DFT results

Calculations on the (100) surface of Ag2GeSTe2 in Cmc21 (19.5 Å film) with DFT-LDA (remark: doubtful: it includes the strain energy of another functional's geometry) yield a surface energy γ of 0.22 J m⁻².

Calculations on a (101) slab of Cu2La2Mg in P4/mbm, No. 127 (7.0 Å slab) with HSE06 hybrid DFT (remark: doubtful: it includes the strain energy of another functional's geometry) yield a surface energy γ of 0.97 J m⁻².

With r2SCAN meta-GGA, we obtain for the (100) surface of AgCuNiSn in Ama2 (8.7 Å film) a surface energy γ of 0.98 J m⁻².

Calculations on the (100) surface of NbRu3 in I4/mmm (7.7 Å film) with HSE03 (remark: doubtful: it includes the strain energy of another functional's geometry) yield a surface energy γ of 2.89 J m⁻².

With DFT (PBEsol), we obtain for the (11-20) surface of TaWMo2P4 in P3m1 (4.8 Å film) a surface energy γ of 2.51 J m⁻².

With HSE06 hybrid DFT, we obtain for a (11-20) slab of MgPb2S2Se in P3m1, No. 156 (4.1 Å slab) a surface energy γ of 0.15 J m⁻².

Calculations on a (11-20) slab of AgBaBi in P6_3/mmc, No. 194 (9.8 Å slab) with LAK (remark: doubtful: it includes the strain energy of another functional's geometry) yield a surface energy γ of 0.57 J m⁻².

Calculations on the (110) surface of WRu2Si in P4/mmm (4.0 Å film) with r2SCAN+SOC yield a surface energy γ of 2.77 J m⁻².